First-principles data

1. wurtzite AlN (P63mc), Cd on Al's site, charge 0, spin 1/2, about C3v symmetry, nucleus: N with 4 Al at 1.91 to 1.92 Å, 5.22 Å from the atom with the most spin: DD-PBE0 on HSE06 geometries isotropic hyperfine parameter A_iso of ¹⁴N 2.29 MHz, ¹⁴N anisotropic hyperfine constant b (A∥ = a + 2b) 0.71 MHz, ¹⁴N quadrupole coupling constant e²qQ/h 0.17 MHz, atomic spin population (Voronoi partitioning) 0.013 electrons